3R-gallium selenide by r2SCAN and r2SCAN+rVV10 (remark: signs depend on the cell's orientation) → r22 Pockels coefficient -2.12 pm/V, r33 Pockels coefficient 0.30 pm/V, r51 Pockels coefficient 0.17 pm/V, r13 Pockels coefficient 0.13 pm/V
ScAlTe3 (space group Ama2) by r2SCAN and r2SCAN+rVV10 (remark: signs depend on the cell's orientation) → r33 Pockels coefficient 2.58 pm/V, r23 Pockels coefficient -1.13 pm/V, r51 Pockels coefficient -0.87 pm/V, r42 Pockels coefficient -0.25 pm/V, r13 Pockels coefficient -0.04 pm/V
NdP3O9·3H2O (space group P-6) by DFT-r2SCAN (remark: signs depend on the cell's orientation) → r22 Pockels coefficient 0.77 pm/V, r11 Pockels coefficient 0.41 pm/V
GaO6PtTa (space group P42nm) by DFT-r2SCAN (remark: signs depend on the cell's orientation) → r33 Pockels coefficient 1.75 pm/V, r13 Pockels coefficient 0.85 pm/V, r51 Pockels coefficient 0.66 pm/V